First-principles data

double perovskite Sr$_2$ScTaO$_6$ (P2$_1$/c, monoclinic), gap: HSE06, wavelength: 1460, pitch: 656, height: 1168
functional: Meep, on r2SCAN with the gap of HSE06
efficiency of a flat lens's zone at 1460 nm: 53.1 %